Computed values

r²SCAN+rVV10 predicts that TcAgO4F in P-1 has a conduction-band effective mass at 13° from the normal to the (001) plane of 5.5 m_0, an electron effective mass at 14° from the b axis of 8.8 m_0 and a conduction-band effective mass at 11° from the a axis of 28 m_0.

DFT-r2SCAN gives La5Au2Si2 in Cmce a main component Vzz of the EFG tensor at Au of 5.60 ×10²¹ V/m², an asymmetry parameter of the electric field gradient at Au of 0.35, a magnitude of the Au quadrupole coupling constant of 74.1 MHz and a highest nuclear quadrupole resonance frequency of gold of 37.8 MHz.

DFT-r2SCAN predicts that Pt3RuCa2Si4 in P-4m2 has a magnitude of the Ru quadrupole coupling constant of 14.8 MHz and a highest nuclear quadrupole resonance frequency of ruthenium of 4.43 MHz.

r²SCAN with HSE06 band edges gives V_H in SrNH in Pnma a transition level ε(+3/+2) measured from the VBM of 1.01 eV, a transition level ε(+3/+2) measured down from the CBM of 2.16 eV, a transition level ε(+2/0) measured from the VBM of 1.11 eV, a transition level ε(+2/0) measured down from the CBM of 2.06 eV, a transition level ε(0/-1) measured from the VBM of 1.17 eV and a transition level ε(0/-1) measured down from the CBM of 2.00 eV.

r²SCAN shifted to the HSE06 gap predicts that Ba2Cu2F7 in P-1 has an ideal solar cell efficiency for a 0.5 μm thick absorber with direct absorption only of 4.0 %.

r²SCAN+SOC gives Pt2Rh3Fe in P4/mmm a magnetic anisotropy constant K of 0.47 MJ/m³ and a magnetocrystalline energy of 0.25 meV per magnetic atom.

DFT-r2SCAN gives SrSO4 in P21/c (at a temperature of 600 K) a phonon frequency at 90% of cumulative κ_lat (grain size 100 nm) of 485 1/cm.

DFT-r2SCAN predicts that CaGeS2 in Pmc21 has a root mean square displacement (RMSD) of S along the crystallographic a axis at 298 K of 0.092 angstrom, an rms displacement of S along the b axis at 298 K of 0.103 angstrom and an rms thermal displacement of S atoms parallel to c at 298 K of 0.098 angstrom.

DFT-HSE06 gives Sc6AuO12 in R-3 a computed electronic band gap of 0.10 eV.

r²SCAN+SOC gives Rh6CrW in P4/mmm a magnetic anisotropy constant K of -0.64 MJ/m³ and a magnetocrystalline energy of -0.44 meV per magnetic atom.

DFT-r2SCAN gives Au2YCa2 in P4/mbm a main component Vzz of the EFG tensor at Au of -8.48 ×10²¹ V/m², an asymmetry parameter of the electric field gradient at Au of 0.69, a magnitude of the Au quadrupole coupling constant of 112 MHz and a highest nuclear quadrupole resonance frequency of gold of 60.4 MHz.

DFT-r2SCAN predicts that AgAuO2 in I4122 has a main component Vzz of the EFG tensor at Au of 19.0 ×10²¹ V/m², an asymmetry parameter of the electric field gradient at Au of 0.41, a magnitude of the Au quadrupole coupling constant of 252 MHz and a highest nuclear quadrupole resonance frequency of gold of 129 MHz.

r²SCAN+rVV10 with HSE06 band edges predicts that Gd_Ag in NbCu2AgSe4 in P-42m (under the most favorable growth conditions for the defect) has an E_f(q = +2, EF = E_VBM) of 1.62 eV.

r²SCAN+SOC predicts that SnNi9V2 in P4/mmm has a magnetic anisotropy constant K of 0.12 MJ/m³ and a magnetocrystalline energy of 0.050 meV per magnetic atom.

r²SCAN with HSE06 band edges gives Sn_Bi in Bi5O10N in P21/c (position 4e, fractional coordinates 0.3, 0.56, 0.41, with the crystal's decomposition phases as atomic reservoirs) an E_f(q = +1, EF = E_VBM) of 0.76 eV.

r²SCAN+SOC gives Ni14FeV in P4/mmm a magnetic anisotropy constant K of 0.52 MJ/m³, a magnetocrystalline energy of 0.035 meV per magnetic atom, a μ₀H_K of 1.8 T, a κ (magnetic hardness) of 1.09 and a theoretical (BH)_max of 110 kJ/m³.

DFT-r2SCAN predicts that Zn3CuPt2Hf3 in P-62m has a main component Vzz of the EFG tensor at Hf of 16.3 ×10²¹ V/m², an asymmetry parameter of the electric field gradient at Hf of 0.23, a magnitude of the Hf quadrupole coupling constant of 1327 MHz, a highest nuclear quadrupole resonance frequency of hafnium of 283 MHz, a main component Vzz of the EFG tensor at Pt of 36.5 ×10²¹ V/m² and an asymmetry parameter of the electric field gradient at Pt of 0.00.

DFT-r2SCAN gives ZnAu2 in I4/mmm a main component Vzz of the EFG tensor at Au of 3.28 ×10²¹ V/m², an asymmetry parameter of the electric field gradient at Au of 0.00, a magnitude of the Au quadrupole coupling constant of 43.4 MHz and a highest nuclear quadrupole resonance frequency of gold of 21.7 MHz.

DFT-r2SCAN gives Mo5CrSi2 in P-4m2 a Curie point temperature of 135 K.

DFT-r2SCAN gives MnBiS2Cl in Pnma an rms atomic displacement of bismuth per Cartesian direction at 298 K of 0.110 angstrom, an rms atomic displacement of manganese per Cartesian direction at 298 K of 0.116 angstrom, an rms atomic displacement of sulfur per Cartesian direction at 298 K of 0.098 angstrom and an rms atomic displacement of chlorine per Cartesian direction at 298 K of 0.123 angstrom.

DFT-r2SCAN predicts that AlPt2Pa in P63/mmc has a main component Vzz of the EFG tensor at Pt of 5.14 ×10²¹ V/m² and an asymmetry parameter of the electric field gradient at Pt of 0.00.

r²SCAN shifted to the HSE06 gap gives Nb3MgO8 in Cm an α_direct at λ = 589 nm of 17 per μm.

DFT-r2SCAN predicts that a-Co-P-Y-Si (24 at.% P, 8 at.% Y and 6 at.% Si, balance Co) (remark: a learned potential made the glass; the density missed its lab check) has a mean coordination by solid-angle shells of 11.215 and a mean bond length by solid-angle shells of 2.553 Å.

r²SCAN+SOC predicts that Ti3NbCo in C2/m has a magnetic anisotropy constant K of 0.046 MJ/m³ and a magnetocrystalline energy of 0.022 meV per magnetic atom.

r²SCAN+SOC predicts that electrons in Al2AuAgO4 in P-6m2 (remark: The undoped crystal's own electrons and holes change the coefficient by 10 μV/K or more up to 10¹⁸ per cm³ at 600 K and up to 10¹⁹ at 900 K, and the second set's often at heavier doping and lower temperature too. Those values hang on the gap, and on giving electrons and holes the same relaxation time. r2SCAN usually makes a gap too narrow. HSE06 gives these bands a gap of 1.36 eV) has an absolute Seebeck coefficient S(T = 300 K) at doping level N = 1e+21 cm⁻³ of -25 uV/K.

DFT-HSE06 gives P_S in In2CuPS2 in I-4m2 (remark: further charges may be stable) a transition level ε(0/-1) measured from the VBM of 0.61 eV and a transition level ε(0/-1) measured down from the CBM of 0.36 eV.

DFT-r2SCAN predicts that Bi3Sc4 in I-43d has a Dsw of 1160 meV Å² and an exchange stiffness A of 8.0 pJ/m.

DFT-r2SCAN gives the 193Ir Mössbauer spectrum of Zn2IrSr3 in Pnma a nuclear quadrupole splitting of Ir of 1.87 mm/s, a main component Vzz of the EFG tensor at Ir of 12.0 ×10²¹ V/m² and an asymmetry parameter of the electric field gradient at Ir of 0.23.

DFT-r2SCAN predicts that a random alloy of MgxCr1−xO (x = 0.875) in Fm-3m has a total spin moment per atom of 0.00 Bohr magnetons per atom.

HSE06+SOC predicts that holes in K3B6O10Cl in R3m (remark: The holes are so heavy that they may hop rather than move in bands, which the calculation assumes) has an absolute Seebeck coefficient S(T = 900 K) at doping level N = 1e+18 cm⁻³ of 872 uV/K, an absolute Seebeck coefficient S(T = 900 K) at doping level N = 1e+19 cm⁻³ of 673 uV/K, an absolute Seebeck coefficient S(T = 900 K) at doping level N = 1e+20 cm⁻³ of 475 uV/K and an absolute Seebeck coefficient S(T = 900 K) at doping level N = 1e+21 cm⁻³ of 276 uV/K.

DFT-r2SCAN predicts that Y5Ir2Pd in I4/mcm has a main component Vzz of the EFG tensor at Ir of -17.9 ×10²¹ V/m², an asymmetry parameter of the electric field gradient at Ir of 0.37, a magnitude of the Ir quadrupole coupling constant of 353 MHz and a highest nuclear quadrupole resonance frequency of iridium of 180 MHz.

r²SCAN+rVV10 predicts that In2Ga3As3S3 in Pmm2 has a root mean square displacement (RMSD) of As along the crystallographic a axis at 298 K of 0.093 angstrom, an rms displacement of As along the b axis at 298 K of 0.097 angstrom, an rms thermal displacement of As atoms parallel to c at 298 K of 0.098 angstrom, a root mean square displacement (RMSD) of S along the crystallographic a axis at 298 K of 0.163 angstrom, an rms displacement of S along the b axis at 298 K of 0.110 angstrom and an rms thermal displacement of S atoms parallel to c at 298 K of 0.115 angstrom.